DFT results

Formula, Space group, Theory, Ge magnetic moment [Bohr magnetons]
La5Ge2Te, I4/mcm, r2SCAN, -0.04